Computed values

Within PBEsol (partly with r2SCAN force constants) + T-matrix and Boltzmann transport, a germanium-for-carbon substitution (GeC) in 3C-silicon carbide (F$\bar{4}$3m) (neutral, 1e20 defects/cm³) (remark: the same calculation in r2SCAN missed its lab check) is found to have a mean phonon-defect scattering rate from the mass change alone (2 THz) of 0.41 ns⁻¹, a mean phonon-defect scattering rate from the mass change alone (3 THz) of 2.8 ns⁻¹, a mean phonon-defect scattering rate from the mass change alone (4 THz) of 15 ns⁻¹, a mean phonon-defect scattering rate from the mass change alone (6 THz) of 220 ns⁻¹, a mean phonon-defect scattering rate from the mass change alone (8 THz) of 92 ns⁻¹ and a mean phonon-defect scattering rate from the mass change alone (12 THz) of 66 ns⁻¹.